Computed values

| crystal | space group | system | theory | remark | result |
|---|---|---|---|---|---|
| M-phase (P21/c) HfO$_{2}$ (010) film with 6 layers of metal ions and vacuum on both sides | - | adsorbate: O as peroxide, atoms added per face per cell: 2, cell area: 26 Å² | r2SCAN+rVV10 | not checked against measurements | mean bond length in cation layer 1 (counted from the surface, mean of both faces) 2.166 Å; mean bond length in cation layer 2 (counted from the surface, mean of both faces) 2.134 Å; mean bond length in cation layer 3 (counted from the surface, mean of both faces) 2.119 Å |
| nickel monosilicide | Pnma | unsupported (001) film with a thickness of 0.56 nm, made, atomic layers: 8, termination: Si on Ni (both surfaces), as-cut outer layer spacing: 0.59 Å | RPBE on rescaled r2SCAN geometries | this method missed its lab check on elements' work functions | work function 4.22 eV |